crystal  theory  equilibrium interfacial distance d_0 [Å]
BaF2(110) covered by Pt(111)  r2SCAN+rVV10  2.22
BaF2(111) covered by TiAl(101)  r2SCAN+rVV10  1.99